Calculated properties

With rev-vdW-DF2, we obtain for an ordered monolayer of the thiol C18H38S (R-SH → RS* + ½ H2, R = octadecyl) on (100) face of bare copper (4.51 × 10¹⁴ molecules/cm², 2 per cell) (remark: not checked against measurements; without the metal adatoms that real thiolates bind) a reaction energy per molecule relative to the uncoated surface and gas-phase molecules (negative = favorable) of -2.89 eV and a monolayer formation energy per unit area from the uncoated surface and the gas (negative if favourable) of -13.0 eV/nm².

With rev-vdW-DF2, we obtain for an ordered monolayer of the phosphonic acid C6H7O3P (R-PO(OH)2 → RPO3H* + ½ H2, R = phenyl) on bare Mo(110) (4.09 molecules per nm², 2 per cell) (remark: not checked against measurements) a reaction energy per molecule relative to the uncoated surface and gas-phase molecules (negative = favorable) of -3.07 eV, a monolayer formation energy per unit area from the uncoated surface and the gas (negative if favourable) of -12.5 eV/nm² and a work function of the bare surface of 4.84 eV.